DFT results

| crystal | symmetry | method | ΔE_f [eV per atom] |
|---|---|---|---|
| Sr₂GeSe₄ | #62 | DFT (r2SCAN) | -1.49 |